Computed values

formula, space group, method, result
Ba3Sn2Ge4, C2/m, r2SCAN, solar-weighted absorptance of an optically thick sample 54 %; daylight transmittance of a 10 nm film 23 %; width of the hyperbolic region 0.00 eV; average interband ε₂ between 800 and 2500 nm 12
Cr2 Mn10 Y1, Cmcm, r2SCAN, mean atoms-in-molecules (AIM) basin volume for Y 15.9 Å3; mean atoms-in-molecules (AIM) basin volume for Cr 15.4 Å3; mean atoms-in-molecules (AIM) basin volume for Mn 16.3 Å3